Computed values

1. single iron adatom at a close-packed step of Au(100): transition-state theory on RPBE with r2SCAN+rVV10's prefactor (remark: the same calculation in r2SCAN+rVV10 missed its lab check on barriers) rate per path of hopping on the terrace (25 °C) 0.0032 s⁻¹, rate per path of hopping on the terrace (100 °C) 3.6 s⁻¹, rate per path of hopping on the terrace (250 °C) 11000 s⁻¹, rate per path of hopping on the terrace (400 °C) 930000 s⁻¹